First-principles data

r²SCAN predicts that MoY3C3 (No. 63) has a density of states within about 0.4 eV of the Fermi level of 0.409 states/eV per atom. r²SCAN predicts that the Al2Ta3C(001) surface (No. 213) (film thickness 8.8 Å) has a surface energy of 3.01 J/m². GGA-PBEsol gives a Co_Li center in HgLiCsSe2 (No. 119) (1 out of 5) (remark: doubtful) a substitution energy of 3.58 eV. PET-OMat-S (machine-learned potential) gives GaFe5V4 (No. 123) an elastic constant C44 of 83.06 GPa, a Poisson's ratio (Hill average) of 0.338, a longitudinal speed of sound in a polycrystal of 5.925 km/s, a transverse speed of sound in a polycrystal of 2.929 km/s and an elastic Debye temperature of 428.6 K. optB88-vdW gives a Ge_C center in AlNb2C MAX phase (1 out of 8) a density of states within about 0.4 eV of the Fermi level of 0.417 states/eV per atom. PBEsol+D3(BJ) gives the HgBaAsF(100) surface (No. 129) (film thickness 4.4 Å) a calculated smallest direct gap of 0.809 eV. LDA gives NaScGe2O6 (C2/c) a calculated band gap of 3.68 eV. r2SCAN+rVV10 gives a neutral O_i center in Sc2GeTe (No. 166) (28-atom simulation cell) a density of states within about 0.4 eV of the Fermi level of 0.178 states/eV per atom. HSE06 predicts that geikielite (MgTiO3) (R-3) has a calculated widest gap near the Fermi level of 5.331 eV and a calculated gap between filled and empty levels of 5.331 eV. Experiment gives MgTiO3 (R-3) a band gap of 3.7 eV (geikielite). HSE06 predicts that Ir3HfY2 (No. 123) has a density of states within about 0.4 eV of the Fermi level of 0.359 states/eV per atom. PBEsol+D3 gives a Zn_Bi center in Bi2S3O12 (No. 15) (1 out of 4) a net spin moment of the cell of 1 μB and a largest spin moment on one atom of 0.466 μB. PBEsol+D3(BJ) gives AgLi2PSe4 (No. 121) a mean electron mass of 0.38 electron masses. HISS+SOC gives the (100) surface of Ca2PtO4 (Pbam) (14.3 Å film) (remark: doubtful: it includes the strain energy of another functional's geometry) a surface energy of 2.09 J/m². r²SCAN gives TaW2Mo2 (R-3m) an energy of formation of -0.07 eV per atom. HSE06 predicts that a Lu_Pd center (site 1 of 2) in D022 InPd3 (6.67% Lu doping) has a density of states within about 0.4 eV of the Fermi level of 0.274 states/eV per atom. GGA-PBEsol predicts that Cu5AgNi2 (No. 25) has an elastic Debye temperature of 363.6 K.